First-principles data

According to HSE06, Ru_i in monoclinic HfO2 in P21/c, no. 14 (charge +1, spin 1/2, about Ci symmetry, nucleus: Hf with 7 O at 2.03 to 2.28 Å, 3.3 Å from the atom with the most spin, mean of 2 alike) (remark: hardly checked against measurements for such a metal; the isotropic part lacks core polarization) has a principal component of A(¹⁷⁷Hf) with the smallest absolute value of -1.08 MHz, a ¹⁷⁷Hf A-tensor eigenvalue of intermediate magnitude of -1.22 MHz and a ¹⁷⁷Hf A-tensor eigenvalue of largest magnitude of -1.37 MHz.